Simulation summary

[optB86b-vdW on r2SCAN geometries] RuTi [Pm-3m], Pd migration by the vacancy mechanism, on Ti's site, paired with a vacancy of Ti (remark: the same calculation in r2SCAN missed its lab check; may not be converged with the cell's size; an upper bound): Ea for diffusion at constant cv = 2.97 eV
[HSE06 on r2SCAN+rVV10 geometries] RP-phase Sr₄Ti₃O₁₀, (001) film clamped to the lattice of LaNiO3, space group Cmce (remark: not checked against measurements; the Ruddlesden-Popper cell can't hold tilts that may lower it): calculated band-gap energy = 3.63 eV
[RPBE at r2SCAN's lattice] rock-salt MgO, Hᵢ–Na_Mg, charge 0, Cs symmetry, local vibrational mode: the 2nd highest of 3, a bend or wag of H across its bond to O: harmonic wavenumber = 1186 cm-1
[r2SCAN+rVV10] zero-bias junction of FE ZrO₂(001) (Pca2_1) with Ti-terminated TiN(111) on both sides, 8 cation planes thick, rock-salt TiN strained to fit the film, abrupt single-domain model, polarization counted from cubic fluorite, with 1/2 O added for each outermost cation at its top interface, polarized away from the top interface, at the interface that the polarization points away from (remark: not checked against measurements): distance between the film's outermost cation plane and the first electrode plane = 2.82 Å, buckling of the interfacial electrode plane = 0.14 Å, Bader charge summed over the near half of the electrode, per interface area = 8.96 e/nm², average net charge on the film's outermost oxygen atoms from Bader analysis = -1.41 e, maximum O–cation rumpling at the film's termination (positive for O outward) = 1.65 Å
[RPBE on rescaled PBEsol geometries] Co(31̄2̄0) surface [P6₃/mmc, No. 194], vicinal, unreconstructed, terrace plane: (101̄0), terrace termination: short d12, edge termination: 2nd lowest PBEsol energy, min. CN: 5 (Co) (remark: not checked against measurements): vacuum work function = 4.06 eV [experimental value: Co (phase not stated): work function 5 eV (clean surface in vacuum)]
[DD-PBE0 on HSE06 geometries] ZrHfO₄ [Pc, No. 7], Ta_Hf–Ga_Hf, polar orthorhombic phase, Hf and Zr in alternate (001) planes, charge -1, spin 1/2, about C1 symmetry, nucleus: Zr with 7 O at 2.03 to 2.29 Å, 3.44 Å from the atom with the most spin (remark: hardly checked against measurements for such a metal; the isotropic part is numerically unsure by about 3 MHz; the isotropic part lacks core polarization): ⁹¹Zr Fermi contact term A_iso = -6.94 MHz
[rev-vdW-DF2] CH₃C(O)₂CHC(CH₃)O(ads) → CH₃C(CH)O(ads) + CH₃C(O)O(ads) on Pt(111) (remark: this method missed its lab check): forward barrier Ea,fwd, referenced to the adsorbed reactant = 0.14 eV
[RPBE on r2SCAN geometries] Mo₂N [I4₁/amd, No. 141], Reᵢ center (remark: not checked against measurements; the host's order may not be its lowest; the perfect host can distort, which makes this less sure; a lower, disordered structure isn't counted): dissolution energy of Re, referenced to bulk Re = 6.38 eV
[rev-vdW-DF2] clean Ru(0001) surface, band of the symmetric Ru-O stretch of O bonded to three Ru (the lower in wavenumber of 2 such; one mode per cell) at the reacting site after the step RuO4 → RuO3* + O*, computational cell 1.0 nm² in area (remark: the product may have lower forms): mean length of the bonds involved in the stretch = 1.985 Å
[r2SCAN] TaC [Fm-3m], in shear on (111) along [11-2], other stresses relaxed (remark: past the first instability in r2SCAN): shear-induced dilatation at 35% shear strain = 8.1 %, shear-induced dilatation at 38.5% shear strain = 9.7 %, shear-induced dilatation at 42% shear strain = 11.5 %, shear-induced dilatation at 45.5% shear strain = 13.4 %, shear-induced dilatation at 49% shear strain = 15.6 %, shear-induced dilatation at 52.5% shear strain = 17.9 %
[DD-PBE0 on HSE06 geometries] hexagonal La₂O₃ [P3̄m1, No. 164], Cu_La center, charge +1, spin 1/2, about C1 symmetry, nucleus: La with 7 O at 2.26 to 2.80 Å, 2.75 Å from the atom with the most spin (remark: a lower, rearranged state exists; the isotropic part lacks core polarization): ¹³⁹La Fermi contact hyperfine coupling = -13.1 MHz, lanthanum-139 axial hyperfine parameter b (with A∥ = a + 2b) = -1.48 MHz
[RPBE on rescaled rev-vdW-DF2 geometries] inward diffusion of O at the Ni-terminated δ-Ni₂Si(100) surface, b shortest, c longest axis, 1.9 O atoms/nm², from the most stable site on top to the most stable one up to 2.15 Å below the surface (remark: not checked against measurements): overall ΔE‡ (no ZPE correction) = 2.76 eV
[optB88-vdW//rev-vdW-DF2] bond scission in adsorbed C₂H₅ yielding CH₃CH* + H* on the Si/Ti-terminated (131) plane of the C54 polymorph of TiSi₂ (Miller indices for a < b < c) (remark: not checked against measurements): ΔE_rxn (species adsorbed separately) = -0.04 eV
[r2SCAN+rVV10//rev-vdW-DF2] the reaction Al(iPr-amd)I* → Al(iPr-amd)* + I* on Al-terminated NiAl(100), iPr-amd: N,N'-diisopropylacetamidinate (remark: this method puts whole depositions too far uphill): ΔE_rxn (species adsorbed separately) = -0.23 eV
[r2SCAN] amorphous mixed oxide of indium, gallium and zinc in the atomic proportions 2:1:2, Zn atom (neighbours O at 1.89, 1.98, 1.99 and 2.09 Å; nearest metal Zn at 3.20 Å), undefected host, quenched structure no. 6 (remark: not checked against measurements; a learned potential made the glass): initial-state ΔBE(Zn 1s) vs. the Zn mean in the defect-free film = -0.19 eV
[r2SCAN ΔSCF] In-Zn-O in the amorphous phase (In:Zn at. ratio 1:1), hydroxyl's O at interstitial H (charge -1; with two electrons trapped on metals) (remark: a learned potential made the glass; without the cell's charged background, about 0.2 eV higher per unit of positive charge; most sites may ionize in a larger cell; some sites aren't minima in HSE06; most sites include a lasting rearrangement of the glass; most sites are probably less stable than at charge +1): mean O 1s binding-energy shift of the 3 sites coordinated by 1 In and 2 Zn, referenced to the mean for O in the defect-free film = 1.04 eV, mean shift in O 1s core-electron binding energy (ΔCEBE) across the 4 sites whose first coordination shell is 3 Zn, measured from the O average in the defect-free film = 1.32 eV